{"formula": "a-InGaZnO4 at a low density of 4.75 g/cm³", "case": "Zn atom (neighbours O at 1.90, 2.03 and 2.20 Å; H at 1.68 Å; nearest metal Zn at 2.68 Å; 1.68 Å from the defect) at an O vacancy holding one H (charge 0; as H on metal; the missing O was bonded to 2 In and 1 Zn; nearest metals In at 2.1 Å, Zn at 2.2 Å, In at 2.4 Å, Ga at 3.1 Å and Ga at 3.8 Å)", "xc": "LAK on r²SCAN geometries", "remark": "not checked against measurements; a learned potential made the glass; it may ionize in a larger cell; the isotropic part lacks core polarization; this form is never the stable one in HSE06", "zinc-67 isotropic hyperfine constant [MHz]": 26.0, "smallest-magnitude principal value of the ⁶⁷Zn hyperfine tensor [MHz]": 24.0, "intermediate-magnitude ⁶⁷Zn A-tensor principal component [MHz]": 25.2, "largest-magnitude principal value of the ⁶⁷Zn hyperfine tensor [MHz]": 28.8}
{"formula": "amorphous GaZnO_x (Ga/Zn = 1/2)", "case": "Zn atom (neighbours O at 1.94, 2.00, 2.05, 2.19 and 2.25 Å; nearest metal Ga at 2.75 Å; 4.49 Å from the defect) at an O vacancy (charge +1; the missing O was bonded to 2 Ga and 1 Zn; nearest metals Zn at 1.4 Å, Ga at 2.1 Å, Ga at 2.5 Å, Ga at 2.7 Å and Ga at 3.3 Å)", "xc": "HSE06 on r²SCAN geometries", "remark": "not checked against measurements; a learned potential made the glass; the isotropic part lacks core polarization; this form is never the stable one in HSE06", "zinc-67 isotropic hyperfine constant [MHz]": 10.2, "smallest-magnitude principal value of the ⁶⁷Zn hyperfine tensor [MHz]": 9.5, "intermediate-magnitude ⁶⁷Zn A-tensor principal component [MHz]": 9.8, "largest-magnitude principal value of the ⁶⁷Zn hyperfine tensor [MHz]": 11.2}
{"formula": "amorphous Ga-Zn oxide (Ga:Zn = 1:5)", "case": "Zn atom (neighbours O at 1.93, 1.93 and 2.00 Å; nearest metal Ga at 2.83 Å; 2.03 Å from the defect) at an O vacancy (charge +1; the missing O was bonded to 1 Ga and 3 Zn; nearest metals Ga at 1.7 Å, Zn at 2.0 Å, Zn at 2.6 Å, Zn at 2.8 Å and Ga at 3.2 Å)", "xc": "r2SCAN meta-GGA", "remark": "not checked against measurements; a learned potential made the glass; the isotropic part lacks core polarization; this form is never the stable one in HSE06", "zinc-67 isotropic hyperfine constant [MHz]": 101, "smallest-magnitude principal value of the ⁶⁷Zn hyperfine tensor [MHz]": 91.0, "intermediate-magnitude ⁶⁷Zn A-tensor principal component [MHz]": 94.0, "largest-magnitude principal value of the ⁶⁷Zn hyperfine tensor [MHz]": 117}
{"formula": "amorphous mixed oxide of indium, gallium and zinc in the atomic proportions 1:4:1", "case": "Zn atom (neighbours O at 1.94, 2.02, 2.03 and 2.04 Å; nearest metal In at 3.03 Å; 2.08 Å from the defect) at an O vacancy holding one H (charge 0; as H on metal; the missing O was bonded to 2 Ga and 1 Zn; nearest metals Ga at 1.8 Å, Ga at 1.9 Å, Zn at 2.1 Å, Zn at 3.5 Å and In at 3.7 Å)", "xc": "LAK on r²SCAN geometries", "remark": "not checked against measurements; a learned potential made the glass; it may ionize in a larger cell; the isotropic part lacks core polarization; this form is never the stable one in HSE06", "zinc-67 isotropic hyperfine constant [MHz]": 24.4, "smallest-magnitude principal value of the ⁶⁷Zn hyperfine tensor [MHz]": 20.7, "intermediate-magnitude ⁶⁷Zn A-tensor principal component [MHz]": 21.8, "largest-magnitude principal value of the ⁶⁷Zn hyperfine tensor [MHz]": 30.8}